Calculated properties

With PBEsol, we obtain for A15 IrTi₃ (+3.6% equibiaxial strain in (001)) (remark: without LO-TO splitting) a highest phonon wavenumber at q = 0 (without LO–TO splitting) of 336 cm^-1.

Calculations on orthorhombic Nb-Fe-Ni-In compound NbFeNiIn (Imm2, No. 44) with r²SCAN+rVV10 yield a mean atomic volume of 15 A^3/atom.

Calculations on tetragonal Lu-Cu-Au compound Lu₁₀CuAu (I4/mmm, No. 139) (uniaxial strain ε = -1.2% along [001]) with PBEsol yield a near-Fermi-level density of states (DOS, window half-width ≈ 0.4 eV) of 1.250 states/eV per atom, an energy difference ΔE with respect to the unstrained lattice of 0.708 meV atom⁻¹ and a uniaxial stress (tension positive) of -0.626 GPa.

Calculations on tetragonal yttrium copper nickel phosphide YCuNiP₂ (I-4m2, No. 119) with PBEsol yield a lowest optical-branch frequency at the BZ center (negative for an imaginary mode) of 83.06 cm^-1.

Calculations on CdZn2S2Se (R3m) with PET-OMAD-S (machine-learned potential) yield a lowest optical-branch frequency at the BZ center (negative for an imaginary mode) of 40.33 cm^-1.

Calculations on YZrIn (I4mm) with PBEsol yield a bulk modulus of 75 GPa.

With HSE06, we obtain for tetragonal CdSiP₂ (I-42d, No. 122) (-1% equibiaxial strain in (001)) a calculated bandgap energy of 2.1 eV. As measured, unstrained CdSiP2 (chalcopyrite, I-42d) has a band gap of 2.2 eV (0 K).

With PET-OMat-S (machine-learned potential), we obtain for rhombohedral mercury magnesium selenide Hg₃MgSe₄ (R3m, No. 160) a lowest optical-branch frequency at the BZ center (negative for an imaginary mode) of 20.17 cm^-1.

With r2SCAN, we obtain for Y6Sb3TeSe2 (C2/m) a mean atomic volume of 28 A^3/atom.

Calculations on orthorhombic Pb₂SrBaSb₂O (Imm2, No. 44) with r2SCAN (remark: doubtful: the cell and its end members may not have kept one structure) yield a mixing enthalpy with respect to I4mm BaSr₃Sb₂O and I4mm BaPb₃Sb₂O of -38.79 meV atom⁻¹.

Calculations on trigonal Rh-In-Sn compound Rh₂In₂Sn (P-3m1, No. 164) (+1.5% equibiaxial strain in (0001)) with r2SCAN yield a lattice parameter a of 4.526 Å, a c-axis length of 5.493 Å, a density of 9.442 g/cm3, an average nearest-neighbor distance of 2.731 Å, a min. Rh–1NN distance of 2.728 Å and a longest center-to-vertex distance in the Rh coordination polyhedron of 3.045 Å.

With HISS, we obtain for Pb2ClF5 (I4mm) an effective mass of electrons of 0.53 m₀.